We ran DFT-LDA on the (112̄0) face of rhombohedral scandium gallium nitride (ScGaN₂) (R3̄m, rhombohedral) (4.6 Å film) and found that its electron affinity χ is 3.91 eV.
We ran EAM (force field) on a (101)-oriented γ-TiAl surface (P4/mmm, tetragonal) (13.9 Å film) and found that its surface energy γ is 1.15 J/m2.
When the (001) surface of rock-salt YN (Fm-3m) (22.1 Å film) is calculated with r²SCAN, the surface energy γ is 1.14 J/m2.
When a Ga dopant on an Al site (6-fold site) in monoclinic yttrium aluminum nitride (YAl₃N₄) (C2/m, monoclinic) (1 in 12) is calculated with PET-OMat-S (machine-learned potential), the substitutional energy is 2.18 eV.
When a (100)-oriented orthorhombic SrSnO₃ surface (Pnma, orthorhombic) (5.8 Å film) is calculated with GGA-PBE, the electron affinity χ is 3.38 eV.
We ran DFT-LDA on trigonal yttrium scandium aluminum nitride (YScAlN₃) (P3m1, trigonal) (remark: doubtful: it includes the strain energy of another functional's geometry) and found that its enthalpy of formation is -1.90 eV per atom.
We ran GGA-PBE on tetragonal intermetallic Ni₂Cu₃ (I4/mmm, tetragonal) and found that its calculated bandgap is 0.00 eV.
When the (100) face of tetragonal strontium copper antimonide (SrCu₂Sb₂) (P4/nmm, tetragonal) (9.0 Å film) is calculated with r²SCAN, the surface energy γ is 0.66 J/m2.
We ran r²SCAN on the (11-20) surface of MgIn2HfO6 (P-3m1) (7.0 Å film) and found that its calculated minimum direct energy gap is 2.341 eV.
We ran GGA-PBEsol on a Cu dopant on a Zn site (site 2 of 2) in trigonal mercury cadmium zinc sulfide (HgCdZn₂S₄) (P3m1, trigonal) (1 in 8) and found that its unit-cell parameter a is 3.913 Å, its cell parameter along the c axis is 13.12 Å, its average nearest-neighbor distance at the 4-coordinate dopant site is 2.302 Å and its lattice volume change on a per-atom basis is -1.071 %.
When a N dopant on an O site in rhombohedral Ba₂LaSbO₆ (R3̄, rhombohedral) (1 in 24) is calculated with GGA-PBE, the total magnetization of the cell is 1 Bohr magnetons and the largest local spin magnetic moment μ_spin is 0.597 Bohr magnetons.
When a neutral missing Ta atom in hexagonal tantalum tungsten nitride (TaWN₂) (P6̄m2, hexagonal) (36-atom cell, from the pure elements) is calculated with PET-MAD-S 1.6 (machine-learned potential), the formation energy is -0.97 eV.
We ran optB88-vdW on a sheet of 2H-TaS2 (P63/mmc) (1 layer) and found that its DOS within ~0.2 eV of E_F is 0.770 states/eV per atom.
We ran SevenNet-0 (machine-learned potential) on monoclinic intermetallic AgAl₃ (C2/m, monoclinic) (remark: doubtful: it relaxed to a cell whose proportions differ from the given one's by over 8%) and found that its volume per atom is 16.9 A^3/atom.
We ran HSE06@PBE on a nanosheet of 3R-MoS₂ (R3m, rhombohedral) (2 layers) (remark: doubtful) and found that its electron affinity χ is 3.85 eV. Measurements on MoS2 (P63/mmc) find an electron affinity of 4 eV.
When a sheet of BAs (Fmm2) (4 layers) is calculated with GGA-PBE, the electron affinity χ is 4.35 eV.
When a Pt dopant on a Ru site in cubic intermetallic RuFeNiAl (F4̄3m, cubic) (1 in 8) is calculated with GGA-PBE, the DOS within ~0.4 eV of E_F is 0.767 states/eV per atom, the total magnetization of the cell is 31.73 Bohr magnetons and the largest local spin magnetic moment μ_spin is 2.987 Bohr magnetons.
We ran GGA-PBEsol on a neutral Al vacancy in InAl2P3 (Imm2) (30-atom cell, from the pure elements) and found that its formation energy is 5.10 eV.
We ran r²SCAN on tetragonal BiSi₂NbO₈ (I4̄m2, tetragonal) and found that its calculated minimum direct energy gap is 1.208 eV.
When the neutral Nb self-interstitial in monoclinic tantalum niobium oxide (TaNbO₅) (P2₁/m, monoclinic) (28-atom cell) is calculated with r²SCAN (remark: doubtful: the moment doesn't fit the electron count, so bands are partly filled on this k-mesh), the total magnetization of the cell is 0.888 Bohr magnetons and the largest local spin magnetic moment μ_spin is 0.385 Bohr magnetons.
When a (110)-oriented cubic intermetallic TiCo₂Hg surface (Fm3̄m, cubic) (4.3 Å film) is calculated with DFT-LDA (remark: doubtful: it includes the strain energy of another functional's geometry), the surface energy γ is 1.83 J/m2.
We ran BLYP on the (110) surface of anatase TiO2 (I41/amd) (6.7 Å film) (remark: doubtful: it includes the strain energy of another functional's geometry) and found that its surface energy γ is 1.14 J/m2. Measurements on TiO2 (anatase, I41/amd) find a mean surface energy of 0.7 J/m².
We ran r²SCAN on a neutral N interstitial in L12 ScPt3 (Pm-3m) (32-atom cell) and found that its DOS within ~0.4 eV of E_F is 0.481 states/eV per atom.
We ran optB86b-vdW on a (010)-oriented monoclinic intermetallic CsK₄ surface (C2/m, monoclinic) (14.7 Å film) and found that its work function Φ is 2.46 eV.